Calculated properties

formula & symmetry & case & theory & work function φ [eV] \\
\hline
Zr4O & R-3 & (0001) surface, ending in half a plane of O over 3 Zr, O, 3 Zr and O & r2SCAN & 4.15 \\
V9O17(01-1) surface & P-1 & outermost layer O, subsurface VO2 & r2SCAN & 5.61 \\
TiRuSi & Ima2 & (011) surface, ending in Si over Ti2Ru2 & r2SCAN & 4.30 \\
YbAgSi & P-62m & (0001) surface, ending in Yb3Si over Ag3Si2 & r2SCAN & 3.31 \\